A (1 1 1) slab of CaF2-type NiSi₂ (film thickness 9.3 Å) was studied in rev-vdW-DF2, where its WF equals 4.75 eV. When NiSi2 (Fm-3m) is measured, the work function is 5.03 eV.

The (100) surface of NbAs (space group I41md) (5.2 Å film) was studied in PBE, where its WF equals 4.52 eV.